W (tungsten) in Im-3m, free-standing (110) slab, 1.12 nm thick,, thickness: 5 atomic layers, adsorbate: N (ordered, top side only), coverage: 7 atoms/nm²
functional: PBEsol on rescaled r2SCAN geometries
remark: not checked against measurements
surface binding energy per adsorbed N atom with respect to ½ N2 (negative if favourable, not ZPE-corrected): -1.86 eV